First-principles data

- AlN, layered hexagonal, buckling suppressed by constraint, cation-site dopants Ca (16.7%) and Si (16.7%), fully relaxed, single Al32Ca8Si8N48 SQS: HSE06 on r2SCAN+rVV10 geometries (remark: not checked against measurements) total energy relative to the wurtzite structure 317.8 meV per formula unit
- beta-Ga2O3, Sr_Ga, Wyckoff letter i, multiplicity 4, first shell of 6 O, mean neighbour distance 2.00 Å, atoms exchanged with the pure elements: rev-vdW-DF2 with HSE06 band edges (remark: not converged with the cell's size; not checked against measurements) E_form (E_F at midgap) 0.99 eV, defect charge state q (E_F at midgap) -1 e
- MoSi2(110) surface step Si3H8(a) → SiH3SiH2SiH2(a) + H(a) (tetragonal phase, Mo/Si-terminated): rev-vdW-DF2 (remark: this method missed its lab check; it probably has a faster way to split) apparent activation barrier, referenced to the gas-phase reactant -2.33 eV
- pristine aluminum (111) substrate, surface Al atom (bonded to 9 Al, and to Zn of the adsorbate; 0.1 Å above the adsorbate-free surface's top heavy atom; one of 2 alike) beside intact adsorbed ZnEt2, coverage 0.91 × 10¹⁴ cm⁻²: r2SCAN ΔSCF on r2SCAN+rVV10 geometries (remark: its lab check passed, but had no case like this; at best metastable, as a reacted form is lower) Fermi-referenced Al 2p3/2 XPS binding energy calibrated to a single measured peak 72.72 eV, Al 2p3/2 core-level shift with respect to the substrate line 0.06 eV, Al 2p3/2 core-level shift excluding final-state screening, relative to the same line of the substrate 0.12 eV, Al 2p3/2 core-level shift from the substrate line (final-state part only) -0.06 eV
- the CsCl-type NiAl(110) / L12 Al3Sc(111) junction, listed from the bottom up, matched at 10:4 surface cells, strained by up to 0.6%, each crystal's close-packed rows turned from the last one's by 6°: r²SCAN (remark: an idealized interface) interlayer spacing (between the lower NiAl and the upper Al3Sc) 2.27 Å, shortest Al-Al distance (between the lower NiAl and the upper Al3Sc) 2.60 Å, minimum distance between Al in the bottom NiAl layer and Sc in the top Al3Sc layer 2.89 Å, minimum distance between Ni in the bottom NiAl layer and Al in the top Al3Sc layer 2.35 Å, minimum distance between Ni in the bottom NiAl layer and Sc in the top Al3Sc layer 2.56 Å
- Ni/Si-terminated NiSi(111) with adsorbed CH3CH(CH3)NH2: detailed balance with unit sticking on optB88-vdW//rev-vdW-DF2 (remark: the same calculation in rev-vdW-DF2 missed its lab check on binding energies) log10 of the thermal desorption rate constant k_des in s⁻¹ at 200 °C 1.2, log10 of the thermal desorption rate constant k_des in s⁻¹ at 300 °C 3.9, log10 of the thermal desorption rate constant k_des in s⁻¹ at 400 °C 5.8
- clean (110) surface of tungsten, reaction OctPO3H2 → C8H18O3P* + H* (by C-H scission; OctPO3H2 = octylphosphonic acid), 1.48 nm² supercell, gas pressure 10 Pa: transition-state theory on r2SCAN+rVV10 (remark: this method missed its lab check on sticking probabilities; assumes that the H is carried off; crowded by its periodic images; with estimated vibrations) base-10 logarithm of the per-site net rate in s⁻¹ at 150 °C, assuming no competing reactions 4.2, base-10 logarithm of the per-site net rate in s⁻¹ at 250 °C, assuming no competing reactions 4.2, base-10 logarithm of the per-site net rate in s⁻¹ at 350 °C, assuming no competing reactions 4.2, base-10 logarithm of the per-site net rate in s⁻¹ at 450 °C, assuming no competing reactions 4.1
- β-SiC, Al_C, defect density 1e20 cm-3, +1 charge state, 2 unpaired spins, 300 K, BTE-RTA, electron-phonon scattering not included: r2SCAN + T-matrix and Boltzmann transport (remark: this method missed its lab check on dopants that give free carriers; the defect's scattering is probably a little low; leaves out scattering by the defect's spin or reorientation; may not be converged in the phonon mesh; rough, as its electronic state depends on the k-points) frequency at which the cumulative κ_L reaches 50% of its total 1.9 THz, phonon mean free path Λ corresponding to a normalized cumulative thermal conductivity of 50% 3400 nm